First-principles data

When Cu3Ta7O19 (copper tantalum oxide) (P63/m, hexagonal) is calculated with r2SCAN, the mean Bader charge on copper atoms is 0.70 e, the mean Bader charge on tantalum atoms is 3.07 e and the mean Bader charge on oxygen atoms is -1.24 e.

We ran r2SCAN on Ti4C2AsP (P-6m2) and found that its second-order elastic constant C11 is 261 GPa, its second-order elastic constant C12 is 139 GPa, its second-order elastic constant C13 is 142 GPa, its second-order elastic constant C33 is 335 GPa and its second-order elastic constant C44 is 165 GPa.